Calculated properties

TaSeO$_{5}$ (space group P1); DFT (r2SCAN) (remark: signs depend on the cell's orientation); e21 coefficient: -0.04 C/m²; e22 coefficient: 0.22 C/m²; e23 coefficient: -0.21 C/m²; e24 coefficient: 0.03 C/m²; e25 coefficient: -0.08 C/m²; e26 coefficient: -0.19 C/m²
Cd$_{3}$AsI$_{2}$Br (space group Pm); r2SCAN+rVV10; specific heat at constant volume at 298 K: 0.228 J g⁻¹ K⁻¹